Within rVV10, C$_{16}$H$_{10}$ZnN$_{4}$O$_{2}$ (space group P$\bar{1}$) is found to have a lowest optical phonon at the zone centre (negative if imaginary) of -98.91 cm⁻¹. Pb$_{5}$Sn$_{2}$Se$_{2}$Te$_{5}$ (space group R3m) was studied in SevenNet-l3i5 (machine-learned potential), where its lowest optical phonon at the zone centre (negative if imaginary) equals 20.27 cm⁻¹. the sodium uranium oxide Na$_{4}$UO$_{5}$ (space group I4/m) (+2.25% uniaxial strain along [001]) was studied in DFT-PBEsol, where its lowest optical phonon at the zone centre (negative if imaginary) equals 115.7 cm⁻¹, its mean electronic relative permittivity equals 3.518, its long-wavelength refractive index (mean over directions) equals 1.876 and its birefringence (extraordinary less ordinary index) equals 0.109. Within DFT-PBEsol, Mn$_{4}$CuC$_{2}$As (space group P$\bar{6}$m2) is found to have a lowest optical phonon at the zone centre (negative if imaginary) of 82.83 cm⁻¹. Within rVV10, MgNi2Cl6 (space group C2/m) is found to have a lowest optical phonon at the zone centre (negative if imaginary) of 83.78 cm⁻¹. Within DFT-PBEsol, the gallium aluminum arsenide Ga$_{4}$AlAs$_{5}$ (space group I$\bar{4}$) is found to have a lowest optical phonon at the zone centre (negative if imaginary) of 85.58 cm⁻¹. Within DFT-PBEsol, hcp Ru (space group P63/mmc) is found to have a lowest optical phonon at the zone centre (negative if imaginary) of 196.3 cm⁻¹. intermetallic Sc$_{2}$TiIn (space group P4/mmm) was studied in DFT-PBEsol, where its lowest optical phonon at the zone centre (negative if imaginary) equals 122.8 cm⁻¹. the cesium rubidium manganese oxide CsRb$_{2}$MnO$_{4}$ (space group I$\bar{4}$2m) was studied in PET-OMat-S (machine-learned potential), where its lowest optical phonon at the zone centre (negative if imaginary) equals -42.76 cm⁻¹. intermetallic MnCo$_{2}$Fe$_{9}$ (space group P4/mmm) was studied in DFT-PBEsol (remark: doubtful), where its lowest optical phonon at the zone centre (negative if imaginary) equals 133.7 cm⁻¹. intermetallic Hf$_{7}$Ru (space group I4/mmm) was studied in MACE-MPA-0 (machine-learned potential) (remark: doubtful: it relaxed to a cell whose proportions differ from the given one's by over 8%), where its lowest optical phonon at the zone centre (negative if imaginary) equals 23.48 cm⁻¹. Er$_{2}$TeS (space group R$\bar{3}$m) was studied in PET-OMat-S (machine-learned potential), where its lowest optical phonon at the zone centre (negative if imaginary) equals 98.94 cm⁻¹.